Simulation summary

Calculations on Li at the C position in beta-SiC (1 × 10²⁰ defects per cm³ in the +1 charge state, 2 unpaired spins each, lithium displaced to an interstitial-like position next to its vacated site, excluding scattering by free carriers) with r2SCAN + T-matrix and Boltzmann transport (remark: this method missed its lab check on dopants that give free carriers; the defect's scattering is probably a little low; leaves out scattering by the defect's spin or reorientation; may not be converged in the phonon mesh; rough, as a distortion around the defect is nearly unstable) yield a lattice thermal conductivity at 300 K (free paths limited by boundaries to 20 nm) of 26.2 W/(m K), a lattice thermal conductivity at 300 K (free paths limited by boundaries to 100 nm) of 48.9 W/(m K) and a lattice thermal conductivity at 300 K (free paths limited by boundaries to 1000 nm) of 64.9 W/(m K). With HSE06 (partly with r2SCAN force constants) + T-matrix and Boltzmann transport, we obtain for a F interstitial defect in monoclinic HfO$_2$ (-1 charge state, 1 × 10²⁰ defects per cm³, excluding scattering by free carriers, isotropic average) (remark: the same calculation in r2SCAN missed its lab check on dopants that give free carriers; the defect's scattering is probably a little low; the host's anharmonic force constants fit less well than usual) a lattice thermal conductivity at 300 K (with only the defect's force-constant change, as if it had no mass) of 10.9 W/(m K). With r2SCAN + T-matrix and Boltzmann transport, we obtain for P at the Al position in aluminum antimonide (AlSb) (1 × 10²⁰ cm⁻³ defects in the +1 charge state, 1 unpaired electron each, excluding scattering by free carriers) (remark: this method missed its lab check on dopants that give free carriers; leaves out scattering by the defect's spin or reorientation) a lattice thermal conductivity at 300 K (with only the defect's mass change) of 62.4 W/(m K). Calculations on P at the Se position in zinc selenide (ZnSe) (charge state -1, free-carrier scattering neglected, defect concentration 1 × 10²⁰ cm⁻³) with r2SCAN + T-matrix and Boltzmann transport (remark: this method missed its lab check on dopants that give free carriers; the defect's scattering is probably a little low) yield a lattice thermal conductivity at 300 K (free paths limited by boundaries to 20 nm) of 3.83 W/(m K), a lattice thermal conductivity at 300 K (free paths limited by boundaries to 100 nm) of 7.51 W/(m K) and a lattice thermal conductivity at 300 K (free paths limited by boundaries to 1000 nm) of 12.6 W/(m K). Calculations on Mo on Ga's site in β-Ga2O3 [C2/m] (tetrahedral Ga site, charge +1, 2 unpaired electrons, no free-carrier scattering, 1e20 defects/cm³, axes b < c < a) with HSE06 (partly with r2SCAN force constants) + T-matrix and Boltzmann transport (remark: the same calculation in r2SCAN missed its lab check on dopants that give free carriers; the defect's scattering is probably a little low; leaves out scattering by the defect's spin or reorientation) yield a lattice thermal conductivity at 300 K (along a) of 8.84 W/(m K), a lattice thermal conductivity at 300 K (along b) of 14.1 W/(m K) and a lattice thermal conductivity at 300 K (perpendicular to a and b) of 12.4 W/(m K). Calculations on Be at the Sn position in tetragonal rutile SnO$_2$ (1E20 defects/cm3 of charge -2, Be relaxes away from the ideal site, no phonon scattering by carriers, direction-averaged) with HSE06 (partly with r2SCAN force constants) + T-matrix and Boltzmann transport (remark: the same calculation in r2SCAN missed its lab check on dopants that give free carriers) yield a lattice thermal conductivity at 300 K (with only the defect's mass change) of 40.5 W/(m K). Calculations on Cr on C's site in C [Fd-3m] (charge -1, 1 unpaired electron, no free-carrier scattering) with HSE06 (partly with r2SCAN force constants) + T-matrix and Boltzmann transport (remark: the same calculation in r2SCAN missed its lab check on dopants that give free carriers; leaves out scattering by the defect's spin or reorientation; rough, as its electronic state depends on the k-points) yield a lattice thermal conductivity at 300 K (1e17 defects/cm³) of 2590 W/(m K), a lattice thermal conductivity at 300 K (1e18 defects/cm³) of 2410 W/(m K), a lattice thermal conductivity at 300 K (1e19 defects/cm³) of 1680 W/(m K) and a lattice thermal conductivity at 300 K (1e20 defects/cm³) of 649 W/(m K). Calculations on a P interstitial defect in Ge (charge state -1, free-carrier scattering neglected, defect concentration 1 × 10²⁰ cm⁻³) with PBEsol (partly with r2SCAN force constants) + T-matrix and Boltzmann transport (remark: the same calculation in r2SCAN missed its lab check on dopants that give free carriers; rough, as its electronic state depends on the k-points; the host's gap nearly or wholly closes in this functional; rough, as an atom is too loosely held to be harmonic; sensitive to a small gap between the defect's levels) yield a lattice thermal conductivity at 300 K (with only the defect's force-constant change, as if it had no mass) of 22.1 W/(m K). Calculations on La at the In position in bixbyite In$_2$O$_3$ [Ia$\bar{3}$, no. 206] (In site with C2 symmetry, charge state +2, free-carrier scattering neglected, defect concentration 1 × 10²⁰ cm⁻³) with r2SCAN + T-matrix and Boltzmann transport (remark: this method missed its lab check on dopants that give free carriers; the defect's scattering is probably a little low; rough, as an atom is too loosely held to be harmonic) yield a lattice thermal conductivity at 300 K (with only the defect's force-constant change) of 7.46 W/(m K). With PBEsol (partly with r2SCAN force constants) + T-matrix and Boltzmann transport, we obtain for a F interstitial defect in aluminum arsenide (AlAs) (charge state -1, free-carrier scattering neglected, defect concentration 1 × 10²⁰ cm⁻³) (remark: the same calculation in r2SCAN missed its lab check on dopants that give free carriers; the defect's scattering is probably a little low) a lattice thermal conductivity at 300 K (with only the defect's force-constant change, as if it had no mass) of 36.3 W/(m K). Calculations on Re at the Mg position in magnesium oxide (MgO) (charge state -1, free-carrier scattering neglected, defect concentration 1 × 10²⁰ cm⁻³) with HSE06 (partly with r2SCAN force constants) + T-matrix and Boltzmann transport (remark: the same calculation in r2SCAN missed its lab check on dopants that give free carriers; the defect's scattering is probably a little low) yield a lattice thermal conductivity at 300 K (with only the defect's force-constant change) of 40.2 W/(m K). Calculations on interstitial Pt in zinc-blende InP [F-43m] (neutral, 1e20 defects/cm³) with HSE06 (partly with r2SCAN force constants) + T-matrix and Boltzmann transport (remark: the same calculation in r2SCAN missed its lab check; from a small supercell, whose images affect the defect strongly; rough, as an atom is too loosely held to be harmonic) yield a lattice thermal conductivity at 300 K (with only the defect's force-constant change, as if it had no mass) of 16.3 W/(m K).